Calculated properties

compound	case	theory	remark	average high-frequency dielectric constant ε∞
P42/nmc tetragonal ZrO₂, Ba on 3.12% of cation sites, compensating O vacancies on 1.56% of O sites	on a (001) polar-phase template at -3% epitaxial strain, in its own energetically favored orientation, one Zr₃₁BaO₆₃ quasirandom configuration	DFT-r2SCAN	not checked against measurements	5.02
P42/nmc tetragonal HfO₂, Ba on 3.12% of cation sites, compensating O vacancies on 1.56% of O sites	on a (001) polar-phase template at +2% epitaxial strain, in its own energetically favored orientation, one Hf₃₁BaO₆₃ quasirandom configuration	DFT (LDA)	not checked against measurements; the tetragonal cell is distorted, and is tetragonal only on average	5.09
t-phase (P42/nmc) ZrO₂ with Al and Y dopants on 3.12% and 3.12% of the cation sites and compensating vacancies on 1.56% of the O sublattice	relaxed lattice parameters and positions (zero stress), one Zr₃₀AlYO₆₃ SQS, no configurational averaging	r2SCAN+rVV10	not checked against measurements	5.00
tetragonal (P42/nmc) HfO₂ doped with Si on 3.12% of the cation sites, plus uncompensated vacancies on 3.12% of the O sites	relaxed lattice parameters and positions (zero stress), one Hf₃₁SiO₆₂ SQS, no configurational averaging	DFT-HSE06	not checked against measurements; the tetragonal cell is distorted, and is tetragonal only on average; the cell is held, and may deform if free	4.65
Nb,N-codoped monoclinic ZrO₂ (P21/c) with Nb on 12.5% of cation sites and N on 6.25% of anion sites	relaxed lattice parameters and positions (zero stress), one Zr₂₈Nb₄O₆₀N₄ SQS, no configurational averaging	r2SCAN+rVV10	not checked against measurements	5.32
tetragonal (P42/nmc) Hf0.5Zr0.5O2	clamped to the polar phase's (111) plane at +1% biaxial strain, in its own lowest orientation, one quasi-random Hf16Zr16O64 cell	DFT-PBEsol	not checked against measurements	5.36
P42/nmc tetragonal ZrO₂, La on 6.25% of cation sites, compensating O vacancies on 1.56% of O sites	relaxed lattice parameters and positions (zero stress), one Zr₃₀La₂O₆₃ SQS, no configurational averaging	DFT-HSE06	not checked against measurements; the tetragonal cell is distorted, and is tetragonal only on average	4.67
monoclinic (P21/c) ZrO2 with Al on 6.25% of the cation sites, Y on 6.25% of the cation sites and compensating vacancies on 3.12% of the O sites	stress-free, one quasi-random Zr28Al2Y2O62 cell	DFT-PBEsol	not checked against measurements	5.06
Ta,N-codoped monoclinic HfO₂ (P21/c) with Ta on 12.5% of cation sites and N on 6.25% of anion sites	relaxed lattice parameters and positions (zero stress), one Hf₂₈Ta₄O₆₀N₄ SQS, no configurational averaging	DFT-HSE06	not checked against measurements	4.57
tetragonal (P42/nmc) Hf0.5Zr0.5O2 with Y on 12.5% of the cation sites and compensating vacancies on 3.12% of the O sites	stress-free, one quasi-random Hf14Zr14Y4O62 cell	r2SCAN+rVV10	not checked against measurements	4.79
t-phase (P42/nmc) ZrO₂ with Al and Gd dopants on 3.12% and 3.12% of the cation sites and compensating vacancies on 1.56% of the O sublattice	relaxed lattice parameters and positions (zero stress), one Zr₃₀AlGdO₆₃ SQS, no configurational averaging	DFT-r2SCAN	not checked against measurements	4.97
polar Pca2₁ phase of Hf₀.₅Zr₀.₅O₂ with 25 cat.% Ce	relaxed lattice parameters and positions (zero stress), one Hf₁₂Zr₁₂Ce₈O₆₄ SQS, no configurational averaging	DFT-PBEsol	not checked against measurements	5.97
(Lu, Ta)-codoped t-Hf₀.₅Zr₀.₅O₂ (P42/nmc) with dopants on 12.5% and 12.5% of cation sites, respectively	relaxed lattice parameters and positions (zero stress), one Hf₁₂Zr₁₂Lu₄Ta₄O₆₄ SQS, no configurational averaging	r2SCAN+rVV10	not checked against measurements	4.90
polar o-ZrO₂ with 3.12% of the cations replaced by Ca and 1.56% of the O sites left vacant as compensation	relaxed lattice parameters and positions (zero stress), one Zr₃₁CaO₆₃ SQS, no configurational averaging	DFT-HSE06	not checked against measurements	4.62
tetragonal (P42/nmc) HfO2 with La on 3.12% of the cation sites and F on 1.56% of the anion sites	stress-free, one quasi-random Hf31LaO63F cell	DFT-HSE06	not checked against measurements; the tetragonal cell is distorted, and is tetragonal only on average	4.37
P42/nmc tetragonal ZrO₂, Tm on 18.8% of cation sites, compensating O vacancies on 4.69% of O sites	relaxed lattice parameters and positions (zero stress), one Zr₂₆Tm₆O₆₁ SQS, no configurational averaging	DFT-r2SCAN	not checked against measurements; the tetragonal cell is distorted, and is tetragonal only on average; nearer to cubic than to tetragonal	4.84